DFT results

We ran PET-OMAD-S (machine-learned potential) on InAl4P4Sb in No. 160 and found that its VRH shear modulus G is 18.39 GPa, its modulus of elasticity (Hill average) is 50.78 GPa, its C11 is 110.6 GPa, its C12 is 56.99 GPa, its C13 is 41.52 GPa and its C33 is 135.3 GPa. When BaMgAsH in P4/nmm is calculated with SevenNet-0 (machine-learned potential), the VRH shear modulus G is 20.12 GPa, the modulus of elasticity (Hill average) is 51.83 GPa, the C11 is 86.73 GPa, the C12 is 30.06 GPa, the C13 is 28.61 GPa and the C33 is 42.57 GPa. We ran rigid-ion Morse (force field) on Mg7NiO8 in P4/mmm and found that its VRH shear modulus G is 103.2 GPa, its modulus of elasticity (Hill average) is 258.1 GPa, its C11 is 303.4 GPa, its C12 is 106.8 GPa, its C13 is 106.7 GPa and its C33 is 303.6 GPa. We ran r²SCAN on KBiZr2O6 in No. 146 and found that its VRH shear modulus G is 65.18 GPa, its modulus of elasticity (Hill average) is 161.1 GPa, its C11 is 211.5 GPa, its C12 is 77.79 GPa and its C13 is 47.31 GPa. When Zr2Cr2CN3 in Imm2 is calculated with SevenNet-l3i5 (machine-learned potential), the VRH shear modulus G is 62.63 GPa, the modulus of elasticity (Hill average) is 170.7 GPa, the ν_VRH is 0.363, the longitudinal wave speed cL in a polycrystal is 6.663 km s⁻¹, the polycrystalline transverse sound velocity is 3.092 km s⁻¹ and the Debye temperature derived from elastic moduli is 469.2 K. When Zr2Co3Ni in No. 166 is calculated with SevenNet-l3i5 (machine-learned potential), the VRH shear modulus G is 50.47 GPa, the modulus of elasticity (Hill average) is 138.2 GPa, the C11 is 256.4 GPa, the C12 is 142.1 GPa, the C13 is 133.0 GPa and the C33 is 252.7 GPa. We ran PET-OMat-S (machine-learned potential) on TiPtAl2 in P4/mmm and found that its VRH shear modulus G is 52.12 GPa, its modulus of elasticity (Hill average) is 138.0 GPa, its C11 is 178.0 GPa, its C12 is 98.81 GPa, its C13 is 117.9 GPa and its C33 is 153.1 GPa. When Hf4Pt3Ag in No. 6 is calculated with SevenNet-0 (machine-learned potential), the VRH shear modulus G is 24.21 GPa, the modulus of elasticity (Hill average) is 68.35 GPa, the ν_VRH is 0.412, the longitudinal wave speed cL in a polycrystal is 3.265 km s⁻¹, the polycrystalline transverse sound velocity is 1.264 km s⁻¹ and the Debye temperature derived from elastic moduli is 159.1 K. When Ba3Ga2Ge2 in No. 71 (on the lattice of Ba3Al2Ge2) is calculated with PET-MAD-S 1.6 (machine-learned potential), the VRH shear modulus G is 21.34 GPa, the modulus of elasticity (Hill average) is 52.61 GPa, the ν_VRH is 0.233, the longitudinal wave speed cL in a polycrystal is 3.442 km s⁻¹, the polycrystalline transverse sound velocity is 2.031 km s⁻¹ and the Debye temperature derived from elastic moduli is 211.1 K. We ran PET-OMat-S (machine-learned potential) on V4ZnSnC2 in No. 187 and found that its VRH shear modulus G is 91.11 GPa, its modulus of elasticity (Hill average) is 225.7 GPa, its C11 is 274.0 GPa, its C12 is 85.80 GPa, its C13 is 83.17 GPa and its C33 is 246.1 GPa. We ran N12 on ZnB2GeN4 in No. 121 and found that its VRH shear modulus G is 181.3 GPa, its modulus of elasticity (Hill average) is 442.8 GPa, its C11 is 412.4 GPa, its C12 is 166.6 GPa and its C13 is 180.3 GPa. When MgZrTe2 in No. 194 is calculated with PET-OMat-S (machine-learned potential), the VRH shear modulus G is 37.72 GPa, the modulus of elasticity (Hill average) is 93.58 GPa, the C11 is 106.2 GPa, the C12 is 32.58 GPa, the C13 is 41.91 GPa and the C33 is 95.48 GPa. We ran SevenNet-l3i5+D3(BJ) (machine-learned potential) on Rb5RhTeO2 in No. 123 and found that its VRH shear modulus G is 8.63 GPa, its modulus of elasticity (Hill average) is 22.45 GPa, its C11 is 35.64 GPa, its C12 is 5.50 GPa, its C13 is 10.00 GPa and its C33 is 51.06 GPa. When LiBa2CuAs2 in P-6m2 is calculated with N12, the VRH shear modulus G is 30.82 GPa, the modulus of elasticity (Hill average) is 75.01 GPa, the C11 is 90.09 GPa, the C12 is 22.64 GPa and the C13 is 26.19 GPa. We ran EAM (force field) on Ti3Ni2Cu in P-3m1 and found that its VRH shear modulus G is 40.30 GPa, its modulus of elasticity (Hill average) is 109.1 GPa, its C11 is 217.7 GPa, its C12 is 91.41 GPa, its C13 is 64.79 GPa and its C33 is 245.1 GPa. We ran SevenNet-l3i5 (machine-learned potential) on Cr5Cu in No. 123 and found that its VRH shear modulus G is 55.12 GPa, its modulus of elasticity (Hill average) is 151.0 GPa, its C11 is 222.5 GPa, its C12 is 168.2 GPa, its C13 is 170.5 GPa and its C33 is 299.9 GPa.